Computed values

Crystal  Functional  Remark  Result
Ti2C (110)/YbHg (110) interface  r2SCAN+rVV10  -  work per unit area to separate the interface into two free surfaces 2.48 J/m2; shortest nearest-neighbour distance across the interface 2.71 Å; contact potential difference (CPD) 0.23 eV
CuAl2 (101)/Pd2B (110) interface  r2SCAN+rVV10  -  work per unit area to separate the interface into two free surfaces 2.70 J/m2; shortest nearest-neighbour distance across the interface 2.45 Å; contact potential difference (CPD) 0.29 eV
CaP (10-10)/Nb2O5 (100) interface  r2SCAN+rVV10  -  work per unit area to separate the interface into two free surfaces 1.57 J/m2; shortest nearest-neighbour distance across the interface 2.25 Å; interface dipole barrier -1.60 eV
I4/mmm Mn2Au(110) on R-3c Al2O3(0001)  r2SCAN+rVV10  this method failed a lab check: work of separation  work per unit area to separate the interface into two free surfaces 1.50 J/m2
Y6WO12 (10-11)/Zn2V2O7 (021) interface  r2SCAN+rVV10  -  work per unit area to separate the interface into two free surfaces 1.40 J/m2; shortest nearest-neighbour distance across the interface 1.87 Å; interface dipole barrier -1.21 eV
Co2MnAl (111)/PdTe2 (0001) interface  r2SCAN+rVV10  -  work per unit area to separate the interface into two free surfaces 3.53 J/m2; shortest nearest-neighbour distance across the interface 2.53 Å; contact potential difference (CPD) -0.60 eV
CuGaS2 (101)/BeO (11-20) interface  r2SCAN+rVV10  -  work per unit area to separate the interface into two free surfaces 0.31 J/m2; shortest nearest-neighbour distance across the interface 2.13 Å; interface dipole barrier 0.71 eV
HfN (100)/AuSn (10-11) interface  r2SCAN+rVV10  -  work per unit area to separate the interface into two free surfaces 2.25 J/m2; shortest nearest-neighbour distance across the interface 2.44 Å; contact potential difference (CPD) -2.30 eV
Zr2InN (0001)/PrH2 (111) interface  r2SCAN+rVV10  -  work per unit area to separate the interface into two free surfaces 2.16 J/m2; shortest nearest-neighbour distance across the interface 2.12 Å; contact potential difference (CPD) 1.78 eV
Pnma Ir2Si(010) on F-43m ZnS(110)  r2SCAN+rVV10  this method failed a lab check: work of separation  work per unit area to separate the interface into two free surfaces 1.48 J/m2
P63/mmc ZrNi3(0001) on R-3c LaAlO3(0001)  r2SCAN+rVV10  this method failed a lab check: work of separation  work per unit area to separate the interface into two free surfaces 1.60 J/m2
MoB (001)/SrNiF6 (11-20) interface  r2SCAN+rVV10  this method failed a lab check: work of separation  work per unit area to separate the interface into two free surfaces 2.09 J/m2
TaN (10-11) [P-62m]/cubic HfO2 (110) interface  r2SCAN+rVV10  this method failed a lab check: work of separation  work per unit area to separate the interface into two free surfaces 2.01 J/m2
SrZnO2 (001)/Nb2O5 (100) interface  r2SCAN+rVV10  -  work per unit area to separate the interface into two free surfaces 1.83 J/m2; shortest nearest-neighbour distance across the interface 1.93 Å; interface dipole barrier -1.78 eV
P-62m Pd2Ge(10-10) on P21/m HfS3(001)  r2SCAN+rVV10  this method failed a lab check: work of separation  work per unit area to separate the interface into two free surfaces 0.87 J/m2
BaSb2O6 (10-12)/SrMnO3 (100) interface  r2SCAN+rVV10  -  work per unit area to separate the interface into two free surfaces 1.77 J/m2; shortest nearest-neighbour distance across the interface 1.92 Å; interface dipole barrier -0.74 eV